Computed values

Calculations on RbSr3Sn3Cl13 (R3) with HSEsol yield a net magnetic moment μ of 0.0 Bohr magnetons per atom.
With r2SCAN+U, we obtain for K2VBr4F2 (I4/mmm) a net magnetic moment μ of 0.0 Bohr magnetons per atom.
Calculations on ordered Be3As0.5P1.5 (C2) with r2SCAN yield a net magnetic moment μ of 0.0 Bohr magnetons per atom.
With HSE06, we obtain for LiBF4 (I-4) a net magnetic moment μ of 0.0 Bohr magnetons per atom.
With r2SCAN+rVV10, we obtain for Rb2LiTaO4 (I-4) a net magnetic moment μ of 0.0 Bohr magnetons per atom.
With r2SCAN, we obtain for AgCdP7 (P321) a net magnetic moment μ of 0.0 Bohr magnetons per atom.
With r2SCANh, we obtain for La2SbH3 (P-3m1) a net magnetic moment μ of 0.0 Bohr magnetons per atom.
Calculations on Ge2SbTe2 (R-3m) with r2SCAN+D4 yield a net magnetic moment μ of 0.0 Bohr magnetons per atom.